Formula	Symmetry	Functional	Result
ScMnPd14	No. 123	r2SCAN	3d-projected electron count per Sc site in the occupied bands 1.7; occupied Sc 3d band center relative to the Fermi level -2.79 eV; 3d-projected electron count per Mn site in the occupied bands 5.4; occupied Mn 3d band center relative to the Fermi level -2.94 eV; 4d-projected electron count per Pd site in the occupied bands 9.3; occupied Pd 4d band center relative to the Fermi level -2.57 eV
NiCo2RhO6	R3	r2SCAN+U	3d-projected electron count per Ni site in the occupied bands 8.2; occupied Ni 3d band center relative to the Fermi level -3.33 eV; 3d-projected electron count per Co site in the occupied bands 7.1; occupied Co 3d band center relative to the Fermi level -2.87 eV; 4d-projected electron count per Rh site in the occupied bands 6.9; occupied Rh 4d band center relative to the Fermi level -3.61 eV
CsK2TaTe4	I-42m	r2SCAN+rVV10	5p-projected electron count per Cs site in the occupied bands 6.0; DOS-weighted average of E − E_VBM over occupied Cs 5p states -8.30 eV; 3p-projected electron count per K site in the occupied bands 6.0; DOS-weighted average of E − E_VBM over occupied K 3p states -13.90 eV; 5d-projected electron count per Ta site in the occupied bands 3.7; DOS-weighted average of E − E_VBM over occupied Ta 5d states -1.91 eV
CrWO4	No. 65	r2SCAN+U	3d-projected electron count per Cr site in the occupied bands 4.0; DOS-weighted average of E − E_VBM over occupied Cr 3d states -3.02 eV; 5d-projected electron count per W site in the occupied bands 3.2; DOS-weighted average of E − E_VBM over occupied W 5d states -4.89 eV; 2p-projected electron count per O site in the occupied bands 4.9; DOS-weighted average of E − E_VBM over occupied O 2p states -4.44 eV
FePt4	No. 87	r2SCAN	3d-projected electron count per Fe site in the occupied bands 6.4; occupied Fe 3d band center relative to the Fermi level -3.75 eV; 5d-projected electron count per Pt site in the occupied bands 9.0; occupied Pt 5d band center relative to the Fermi level -3.53 eV
Ag4InBi	No. 216	r2SCAN	6s-projected electron count per Bi site in the occupied bands 1.9; occupied Bi 6s band center relative to the Fermi level -10.79 eV; 6p-projected electron count per Bi site in the occupied bands 3.3; occupied Bi 6p band center relative to the Fermi level -3.12 eV
Cd2OS	No. 156	r2SCAN	4d-projected electron count per Cd site in the occupied bands 9.9; occupied Cd 4d band center relative to the Fermi level -7.61 eV; 2p-projected electron count per O site in the occupied bands 5.3; occupied O 2p band center relative to the Fermi level -2.52 eV; 3p-projected electron count per S site in the occupied bands 5.2; occupied S 3p band center relative to the Fermi level -2.21 eV
Ti2VCuN	No. 123	r2SCAN	3d-projected electron count per Ti site in the occupied bands 2.8; occupied Ti 3d band center relative to the Fermi level -2.04 eV; 3d-projected electron count per V site in the occupied bands 3.8; occupied V 3d band center relative to the Fermi level -1.80 eV; 3d-projected electron count per Cu site in the occupied bands 9.6; occupied Cu 3d band center relative to the Fermi level -3.18 eV
Ca3Ag3Zn8	No. 71	r2SCAN	4d-projected electron count per Ag site in the occupied bands 9.9; occupied Ag 4d band center relative to the Fermi level -5.09 eV; 3d-projected electron count per Zn site in the occupied bands 10; occupied Zn 3d band center relative to the Fermi level -7.49 eV
FeInCr2O8	No. 12	r2SCAN+U	3d-projected electron count per Fe site in the occupied bands 5.7; DOS-weighted average of E − E_VBM over occupied Fe 3d states -6.63 eV; 5s-projected electron count per In site in the occupied bands 0.5; DOS-weighted average of E − E_VBM over occupied In 5s states -7.07 eV; 5p-projected electron count per In site in the occupied bands 0.6; DOS-weighted average of E − E_VBM over occupied In 5p states -5.64 eV
SrLaMgIn	No. 99	r2SCAN	5p-projected electron count per In site in the occupied bands 2.5; occupied In 5p band center relative to the Fermi level -1.28 eV
YZr4O9	No. 1	r2SCAN	4d-projected electron count per Y site in the occupied bands 1.2; DOS-weighted average of E − E_VBM over occupied Y 4d states -6.82 eV; 4d-projected electron count per Zr site in the occupied bands 1.8; DOS-weighted average of E − E_VBM over occupied Zr 4d states -6.84 eV; 2p-projected electron count per O site in the occupied bands 4.9; DOS-weighted average of E − E_VBM over occupied O 2p states -6.25 eV